Calculated properties

formula, system, method, remark, result
Sn substituting for one Mo atom at a depth of 0.7 Å in Mo(111), -, BEEF-vdW on rescaled rev-vdW-DF2 geometries, the same calculation in rev-vdW-DF2 missed its lab check on pure metals, "E_sub (Sn replacing Mo, solid α-Sn and solid Mo references) -0.50 eV; solute segregation energy (zero at the corresponding site 5.2 Å deep, negative where this site is more stable) -1.61 eV"
N in place of one Si atom 4.2 Å below the Si-terminated MnP-type RhSi(011) surface, "axes b < a < c, N relaxes off the site", BEEF-vdW on rescaled rev-vdW-DF2 geometries, the same calculation in rev-vdW-DF2 missed its lab check on pure metals, substitution energy E_sub with NH3 gas minus 3/2 H2 as the N reservoir and solid Si as the Si reservoir 4.54 eV
Pt substituting for one Ir atom at a depth of 3.8 Å in Ir(100), -, rev-vdW-DF2, "this method missed its lab check on pure metals; the real surface reconstructs, unlike this one", energy to replace one iridium atom with platinum using the elemental solids as reservoirs 0.17 eV
In substituting for one Cu atom at a depth of 1.2 Å in Cu(110), -, r²SCAN+rVV10 on rescaled rev-vdW-DF2 geometries, the same calculation in rev-vdW-DF2 missed its lab check on pure metals, "substitution energy E_sub with InH3 gas minus 3/2 H2 as the In reservoir and solid Cu as the Cu reservoir -2.21 eV; solute segregation energy (zero at the corresponding site 3.7 Å deep, negative where this site is more stable) -0.53 eV"